Calculated properties

Holes in half-Heusler TiPtGe (F-43m) was studied in HSE06 with spin–orbit coupling, where its 600 K Seebeck coefficient when doped to 1e+18 carriers per cubic centimeter equals 688 uV/K, its 600 K Seebeck coefficient when doped to 1e+19 carriers per cubic centimeter equals 490 uV/K, its 600 K Seebeck coefficient when doped to 1e+20 carriers per cubic centimeter equals 296 uV/K and its 600 K Seebeck coefficient when doped to 1e+21 carriers per cubic centimeter equals 127 uV/K. Within HSE06 with spin–orbit coupling, holes in Sr2CaSe3 (P-3m1) is found to have a 600 K Seebeck coefficient when doped to 1e+21 carriers per cubic centimeter of 64 uV/K.